Computed values

| compound | space group | case | theory | result |
|---|---|---|---|---|
| A15 SnNb3 | - | Sn-site Si, 1-in-8 replacement | r2SCAN | substitution energy -0.75 eV |
| Pd6CuAl2 | Fmmm | - | HSE03 | density of states within about 0.2 eV of the Fermi level 0.262 states/eV per atom |
| CuTiHf | #129 | (110) face, t_film = 4.3 Å | HISS | theoretical band gap 0.00 eV |
| TaRh5Ga4 | P4/mmm | (110) surface, 6.2 Å film | r²SCAN+SOC | work function 4.66 eV |
| Sn2Ge3Si7 | Pm | neutral Ge-on-Si antisite (site 4 of 7), 24-atom cell, from the pure elements | PBEsol | formation energy -0.08 eV |
| SnCrO2 | #166 | neutral Sn vacancy, supercell of 28 atoms | PBEsol | density of states within about 0.4 eV of the Fermi level 0.361 states/eV per atom; spin polarisation near the Fermi level 69.42 %; net spin moment of the cell 19.9 μB; largest spin moment on one atom 2.533 μB |
| Sr2Cu4GeP3 | P-4m2 | neutral Sr vacancy, 40-atom cell, from the pure elements | PET-OMat-S (machine-learned potential) | formation energy 3.28 eV |
| Sn3ZnMg4 | #123 | (110) face, t_film = 6.8 Å | r2SCAN | density of states within about 0.2 eV of the Fermi level 0.401 states/eV per atom |
| CuSr2Si | #160 | Sr-site Ca (site 2 of 2), 1-in-26 replacement | r2SCAN | lattice constant a 4.208 Å; lattice constant c 24.59 Å; mean distance from the doped site to its 6 nearest neighbours 3.069 Å; change in volume per atom -0.541 % |
| Zn2STe | #160 | (11-20) face, t_film = 8.1 Å | PET-OMat-S (machine-learned potential) | surface energy 0.17 J/m2 |
| tetragonal SiS2 | #122 | Si-site Li, 1-in-8 replacement | r²SCAN+rVV10 | net spin moment of the cell 1 μB; largest spin moment on one atom 0.323 μB |
| Ni2VSi3 | #160 | Si-site Ge (site 2 of 3), 1-in-12 replacement | r²SCAN+SOC | density of states within about 0.4 eV of the Fermi level 0.496 states/eV per atom |